Hf3NbCN3 (Pmm2, orthorhombic)
functional: r2SCAN-L
ΔHf: -1.57 eV/atom

Cu2PdZn4 (I4/mmm, tetragonal)
functional: HSE06
ΔHf: -0.22 eV/atom

SrGeP2O8 (C2/m, monoclinic)
functional: PBEsol
ΔHf: -2.42 eV/atom

Rb2Ba2AsSb (P4mm, tetragonal)
functional: PBEsol
ΔHf: -0.71 eV/atom

HgZnSeS (Cc)
functional: r2SCAN+D3(BJ)-ATM
ΔHf: -0.59 eV/atom

CrFe2ScN (P4/mmm, tetragonal)
functional: r²SCAN
ΔHf: -0.15 eV/atom

HgBe3S2Se2 (Pmm2, orthorhombic)
functional: rSCAN
ΔHf: -0.81 eV/atom

CaCdOTe (P6_3mc, hexagonal)
functional: PBEsol
ΔHf: -1.45 eV/atom

In4AlSb5 (I-4m2)
functional: PBEsol
ΔHf: -0.07 eV/atom

Pb3ZnS3Te (Pm, monoclinic)
functional: LDA
remark: doubtful: it includes the strain energy of another functional's geometry
ΔHf: -0.40 eV/atom

SrMgO2 (P3121)
functional: HSE06
ΔHf: -2.67 eV/atom

LiAgGa2S4 (I-42m, tetragonal)
functional: r2SCAN+D3(BJ)
remark: doubtful: it includes the strain energy of another functional's geometry
ΔHf: -0.95 eV/atom

Mn2Fe3 (C2/m, monoclinic)
functional: RPA@PBEsol
remark: doubtful: it includes the strain energy of another functional's geometry
ΔHf: 0.12 eV/atom

WRu2Ir (P4/mmm)
functional: r²SCAN
ΔHf: -0.18 eV/atom

Cu4Si (I-42m, tetragonal)
functional: r²SCAN
ΔHf: 0.08 eV/atom

Mo3Ni (Pm-3n, cubic)
functional: LDA
remark: doubtful: it includes the strain energy of another functional's geometry
ΔHf: 0.02 eV/atom

Cd3Zn4S7 (R3m)
functional: HSE06
ΔHf: -0.86 eV/atom

In4PN2Sb (P-4m2)
functional: r2SCAN-L
ΔHf: 0.05 eV/atom

TaRe2S5Se (P3m1)
functional: SevenNet-l3i5 (machine-learned potential)
remark: doubtful: it includes the strain energy of another functional's geometry
ΔHf: -0.50 eV/atom

Al2B2PAs3 (Cm)
functional: HSE06
ΔHf: -0.18 eV/atom

AlB3Sb3As (Cm)
functional: r²SCAN
ΔHf: 0.24 eV/atom

AuAg2Zn (I-4m2, tetragonal)
functional: TM
ΔHf: -0.08 eV/atom

Pd3B (P6_322, hexagonal)
functional: HSE06
remark: doubtful: it includes the strain energy of another functional's geometry
ΔHf: -0.37 eV/atom

NaSrHgBi (F-43m, cubic)
functional: LDA
ΔHf: -0.67 eV/atom